DFT results

[DD-PBE0 on HSE06 geometries] m-ZrO2, Mo substitutional on Zr, charge 0, spin 1, about C1 symmetry, nucleus: Zr with 7 O at 2.06 to 2.26 Å, 3.45 Å from the atom with the most spin (remark: hardly checked against measurements for such a metal; the isotropic part is numerically unsure by about 3 MHz; the isotropic part lacks core polarization): isotropic ⁹¹Zr HFCC = -4.66 MHz